Calculated properties

[PBEsol on HSE06 geometries] monoclinic HfO2 (P21/c), C on O's site next to Mg on Hf's site, charge -1, spin 1/2, on the O site with 3 Hf at a mean 2.08 Å, about C1 symmetry, nucleus: Mg with 6 O at 2.10 to 2.30 Å and 1 C at 2.34 Å, part of the defect, 2.34 Å from the atom with the most spin (remark: this charge is never the stable one; the isotropic part lacks core polarization): isotropic ²⁵Mg hyperfine coupling a = -1.22 MHz, axial ²⁵Mg hyperfine coupling b (A∥ = a + 2b) = -0.34 MHz
[r2SCAN on HSE06 geometries] θ-aluminium oxide (C2/m), Hf_{Al}–Mg_{Al} center, charge +1, spin 1/2, on the Al site with 6 O at a mean 1.93 Å and the Al site with 6 O at a mean 1.93 Å, about C1 symmetry, nucleus: Mg with 6 O at 1.97 to 2.09 Å, part of the defect, 2.08 Å from the atom with the most spin (remark: HSE06, which gave the structure, may spread the hole too far; the isotropic part lacks core polarization): isotropic ²⁵Mg hyperfine coupling a = 1.73 MHz, axial ²⁵Mg hyperfine coupling b (A∥ = a + 2b) = -0.15 MHz